Ca7In2Ga in C2/c, #15 was studied in DFT-r2SCAN, where its Ga 4p PDOS per atom integrated over occupied states equals 3.7 and its gallium 4p band centre (filled states only, Fermi level at zero) equals -1.01 eV.